When SiH2(NMe2)2 adsorbed on hydroxylated α-Al2O3(0001), with 15.3 bridging OH per nm² (coverage 0.73 per nm², intact) is calculated with r2SCAN+rVV10, the surface distortion energy is 0.05 eV, the deformation energy of the adsorbate is 0.29 eV, the ΔE_int of the deformed adsorbate and slab is -1.02 eV and the E_ads,nl (nonlocal dispersion part of the adsorption energy) is -0.48 eV.

We ran r2SCAN+rVV10 on AlCl3/TiC(100), clean surface (coverage 0.82 per nm², intact) and found that its surface distortion energy is 0.20 eV, its deformation energy of the adsorbate is 0.92 eV, its ΔE_int of the deformed adsorbate and slab is -3.69 eV, its E_ads,nl (nonlocal dispersion part of the adsorption energy) is -0.47 eV, its ΔZPE_ads is 0.03 eV and its highest normal-mode wavenumber of the adsorbate in the harmonic approximation is 523 1/cm.

When ZrCl4/hydroxylated m-HfO2(001), bridging OH density 7.6 nm⁻² (coverage 0.95 per nm², intact) is calculated with r2SCAN+rVV10, the surface distortion energy is 1.94 eV, the deformation energy of the adsorbate is 2.46 eV, the ΔE_int of the deformed adsorbate and slab is -7.27 eV, the E_ads,nl (nonlocal dispersion part of the adsorption energy) is -0.65 eV, the ΔZPE_ads is 0.04 eV and the highest normal-mode wavenumber of the adsorbate in the harmonic approximation is 388 1/cm.

We ran r2SCAN+rVV10 on HfCp2Me2 adsorbed on bare monoclinic WO3(001) (coverage 0.92 per nm², intact) (remark: at best metastable, as a reacted form is lower in r2SCAN+rVV10) and found that its surface distortion energy is 0.21 eV, its deformation energy of the adsorbate is 0.20 eV, its ΔE_int of the deformed adsorbate and slab is -1.52 eV and its E_ads,nl (nonlocal dispersion part of the adsorption energy) is -0.59 eV.

When C2H6 on Si(111) whose top Si atoms each carry one H (coverage 0.87 per nm², intact) is calculated with r2SCAN+rVV10, the surface distortion energy is 0.00 eV, the deformation energy of the adsorbate is 0.00 eV, the ΔE_int of the deformed adsorbate and slab is -0.14 eV and the E_ads,nl (nonlocal dispersion part of the adsorption energy) is -0.12 eV.

We ran r2SCAN+rVV10 on MeOH adsorbed on Ge(100)-(2×1), with one Cl on each dimer atom (coverage 0.78 per nm², intact) and found that its surface distortion energy is 0.17 eV, its deformation energy of the adsorbate is 0.02 eV, its ΔE_int of the deformed adsorbate and slab is -0.58 eV, its E_ads,nl (nonlocal dispersion part of the adsorption energy) is -0.21 eV, its ΔZPE_ads is 0.06 eV and its highest normal-mode wavenumber of the adsorbate in the harmonic approximation is 3727 1/cm.

We ran r2SCAN+rVV10 on MoO2Cl2 on an amorphous InGaZnO4 film surface with [OH] = 6.9 nm⁻² (coverage 0.86 per nm², intact) (remark: partly dissociated, with a bond stretched by over 18%; one small patch, and a learned potential made the glass; the surface is metastable, as it has a lower form; at best metastable, as a reacted form is lower in r2SCAN+rVV10; a bond of the surface opens) and found that its surface distortion energy is 3.63 eV, its deformation energy of the adsorbate is 3.23 eV, its ΔE_int of the deformed adsorbate and slab is -8.77 eV, its E_ads,nl (nonlocal dispersion part of the adsorption energy) is -0.50 eV, its ΔZPE_ads is 0.04 eV and its highest normal-mode wavenumber of the adsorbate in the harmonic approximation is 963 1/cm.

When atomic O adsorbed on GaN(10-10), with one F on each top Ga and one H on each top N (coverage 1.01 per nm²) is calculated with r2SCAN+rVV10 (remark: a bond of the surface opens), the surface distortion energy is 2.14 eV, the ΔE_int of the deformed adsorbate and slab is -4.34 eV, the E_ads,nl (nonlocal dispersion part of the adsorption energy) is -0.10 eV, the ΔZPE_ads is 0.09 eV and the highest normal-mode wavenumber of the adsorbate in the harmonic approximation is 1053 1/cm.

We ran r2SCAN+rVV10 on (benzene)(1,3-cyclohexadiene)ruthenium adsorbed on amorphous SiO2 with 4.1 OH per nm² (coverage 0.69 per nm², intact) (remark: one small patch, and a learned potential made the glass; the surface is metastable, as it has a lower form) and found that its surface distortion energy is 0.14 eV, its deformation energy of the adsorbate is 0.10 eV, its ΔE_int of the deformed adsorbate and slab is -1.30 eV and its E_ads,nl (nonlocal dispersion part of the adsorption energy) is -0.53 eV.

When MoF6/TiN(100), clean surface (coverage 0.86 per nm², intact) is calculated with r2SCAN+rVV10, the surface distortion energy is 1.27 eV, the deformation energy of the adsorbate is 5.06 eV, the ΔE_int of the deformed adsorbate and slab is -11.27 eV and the E_ads,nl (nonlocal dispersion part of the adsorption energy) is -0.52 eV.

We ran r2SCAN+rVV10 on AlCl3 on hydroxylated SrO-terminated tetragonal SrTiO3(001) with 3.3 μ2-OH (Sr–OH–Sr) and 3.3 lattice OH per nm² (coverage 0.83 per nm², intact) (remark: the real surface's reconstruction is left out; the surface is metastable, as it has a lower form) and found that its surface distortion energy is 1.36 eV, its deformation energy of the adsorbate is 2.56 eV, its ΔE_int of the deformed adsorbate and slab is -8.24 eV, its E_ads,nl (nonlocal dispersion part of the adsorption energy) is -0.46 eV, its ΔZPE_ads is 0.04 eV and its highest normal-mode wavenumber of the adsorbate in the harmonic approximation is 734 1/cm.

We ran r2SCAN+rVV10 on HCOOH/Mo(110), clean surface (coverage 0.89 per nm², intact) and found that its surface distortion energy is 0.24 eV, its deformation energy of the adsorbate is 3.39 eV, its ΔE_int of the deformed adsorbate and slab is -5.56 eV, its E_ads,nl (nonlocal dispersion part of the adsorption energy) is -0.32 eV, its ΔZPE_ads is 0.00 eV and its highest normal-mode wavenumber of the adsorbate in the harmonic approximation is 3634 1/cm.

When O3 adsorbate on (2×1)-reconstructed diamond(100) terminated by one H per surface dimer atom (coverage 0.99 per nm², intact) is calculated with r2SCAN+rVV10 (remark: the gap nearly closes, so it's sensitive to the cell and method), the surface distortion energy is 0.01 eV, the deformation energy of the adsorbate is 0.03 eV, the ΔE_int of the deformed adsorbate and slab is -0.47 eV, the E_ads,nl (nonlocal dispersion part of the adsorption energy) is -0.13 eV, the ΔZPE_ads is 0.01 eV and the highest normal-mode wavenumber of the adsorbate in the harmonic approximation is 1128 1/cm.

We ran r2SCAN+rVV10 on HNEtMe adsorbed on bare NiAl(110) (coverage 1.08 per nm², intact) and found that its surface distortion energy is 0.13 eV, its deformation energy of the adsorbate is 0.10 eV, its ΔE_int of the deformed adsorbate and slab is -1.44 eV and its E_ads,nl (nonlocal dispersion part of the adsorption energy) is -0.32 eV.

We ran r2SCAN+rVV10 on N,N'-di-tert-butylacetamidine adsorbed on bare Cu(111) (coverage 0.67 per nm², intact) and found that its surface distortion energy is 0.11 eV, its deformation energy of the adsorbate is 0.43 eV, its ΔE_int of the deformed adsorbate and slab is -1.60 eV and its E_ads,nl (nonlocal dispersion part of the adsorption energy) is -0.85 eV.

We ran r2SCAN+rVV10 on SiPh(OMe)3 adsorbed on hydroxylated anatase TiO2(001), with 4.7 terminal OH per nm² (coverage 0.39 per nm², intact) (remark: the real surface's reconstruction is left out) and found that its surface distortion energy is 1.53 eV, its deformation energy of the adsorbate is 3.03 eV, its ΔE_int of the deformed adsorbate and slab is -6.14 eV and its E_ads,nl (nonlocal dispersion part of the adsorption energy) is -0.83 eV.

When Zr(NEtMe)4 adsorbed on β-Si3N4(0001) with 6.0 F and 6.0 NH per nm² (coverage 0.67 per nm², intact) is calculated with r2SCAN+rVV10, the surface distortion energy is 0.00 eV, the deformation energy of the adsorbate is 0.02 eV, the ΔE_int of the deformed adsorbate and slab is -0.77 eV and the E_ads,nl (nonlocal dispersion part of the adsorption energy) is -0.62 eV.

We ran r2SCAN+rVV10 on SiI4 over a complete fcc-hollow H adlayer on Ru(0001) (coverage 0.99 per nm², intact) (remark: at best metastable, as a reacted form is lower in r2SCAN+rVV10) and found that its surface distortion energy is 0.00 eV, its deformation energy of the adsorbate is 0.00 eV, its ΔE_int of the deformed adsorbate and slab is -0.67 eV, its E_ads,nl (nonlocal dispersion part of the adsorption energy) is -0.55 eV, its ΔZPE_ads is 0.00 eV and its highest normal-mode wavenumber of the adsorbate in the harmonic approximation is 407 1/cm.

We ran r2SCAN+rVV10 on Ru(EtCp)2 adsorbed on bare Cu2O(111) (coverage 0.81 per nm², intact) (remark: the surface is metastable, as it has a lower form) and found that its surface distortion energy is 0.46 eV, its deformation energy of the adsorbate is 0.16 eV, its ΔE_int of the deformed adsorbate and slab is -2.27 eV and its E_ads,nl (nonlocal dispersion part of the adsorption energy) is -0.72 eV.

We ran r2SCAN+rVV10 on CO2/β-Ga2O3(010) (clean surface) (coverage 0.73 per nm², intact) (remark: the surface is metastable, as it has a lower form) and found that its surface distortion energy is 1.63 eV, its deformation energy of the adsorbate is 2.90 eV, its ΔE_int of the deformed adsorbate and slab is -6.23 eV, its E_ads,nl (nonlocal dispersion part of the adsorption energy) is -0.22 eV, its ΔZPE_ads is 0.08 eV and its highest normal-mode wavenumber of the adsorbate in the harmonic approximation is 1603 1/cm.

We ran r2SCAN+rVV10 on AsH3 on Si0.5Ge0.5(100) with mixed Si–Ge dimers, OH on the Si end and H on the Ge end, on alternate sides of the row (coverage 0.82 per nm², intact) (remark: one random arrangement of the alloy) and found that its surface distortion energy is 0.02 eV, its deformation energy of the adsorbate is 0.00 eV, its ΔE_int of the deformed adsorbate and slab is -0.29 eV, its E_ads,nl (nonlocal dispersion part of the adsorption energy) is -0.15 eV, its ΔZPE_ads is 0.04 eV and its highest normal-mode wavenumber of the adsorbate in the harmonic approximation is 2189 1/cm.

When MeOH adsorbed on bare bixbyite Y2O3(111) (coverage 0.52 per nm², intact) is calculated with r2SCAN+rVV10 (remark: at best metastable, as a reacted form is lower in r2SCAN+rVV10), the surface distortion energy is 0.10 eV, the deformation energy of the adsorbate is 0.10 eV, the ΔE_int of the deformed adsorbate and slab is -1.33 eV, the E_ads,nl (nonlocal dispersion part of the adsorption energy) is -0.15 eV, the ΔZPE_ads is 0.04 eV and the highest normal-mode wavenumber of the adsorbate in the harmonic approximation is 3114 1/cm.

When SiMe3(OEt) adsorbed on 4H-SiC(0001), with one OH on each top Si atom (coverage 1.02 per nm², intact) is calculated with r2SCAN+rVV10 (remark: an idealized termination), the surface distortion energy is 0.13 eV, the deformation energy of the adsorbate is 0.05 eV, the ΔE_int of the deformed adsorbate and slab is -0.76 eV and the E_ads,nl (nonlocal dispersion part of the adsorption energy) is -0.41 eV.

We ran r2SCAN+rVV10 on thiophene adsorbed on bare Rh(111) (coverage 1.01 per nm², intact) (remark: at best metastable, as a reacted form is lower in r2SCAN+rVV10) and found that its surface distortion energy is 0.39 eV, its deformation energy of the adsorbate is 1.04 eV, its ΔE_int of the deformed adsorbate and slab is -4.42 eV and its E_ads,nl (nonlocal dispersion part of the adsorption energy) is -0.64 eV.